formula; symmetry; theory; near-Fermi-level density of states (DOS, window half-width ≈ 0.2 eV) [states/eV per atom]; mean Fermi velocity ⟨vF⟩ [10⁵ m/s]
ruthenium silicide (RuSi2); Fm-3m; DFT-LDA; 0.750; 5.523